a-InGaZnO4 cooled at a rate of 3 × 10¹² K/s, In atom (bonded to 5 O; to 6 O without the defect; 2.69 Å from the defect) at an O vacancy holding one H (charge +1; as H on metal; the missing O was bonded to 3 In and 1 Zn; nearest metals Zn at 2.0 Å, In at 2.0 Å, In at 2.7 Å, In at 3.1 Å and Ga at 3.3 Å) / DFT-r2SCAN (remark: not checked against measurements; a learned potential made the glass; without the cell's charged background, about 0.2 eV higher per unit of positive charge; with the core hole its sign may differ) / In 1s binding energy shift without final-state effects, relative to the In average in the defect-free film 0.38 eV / initial-state In 1s core-level binding energy shift relative to the same atom in the defect-free structure 0.01 eV
SiO2(101) (α-cristobalite, 4.9 single silanols/nm²), reaction O-WF5* + H → O-WF4* + HF (ligand's removal by a hydrogen atom; following O-H* + WF6 → O-WF5* + HF; the grafted W is bonded to one O of the surface), 1.63 nm² cell / r²SCAN+rVV10 / computed electronic gap of the thin slab model with its surface states prior to the reaction step 3.34 eV / computed electronic gap of the thin slab model with its surface states in the TS structure 1.21 eV / computed thin-slab Eg including surface states after reaction and desorption of any gaseous byproduct 0.98 eV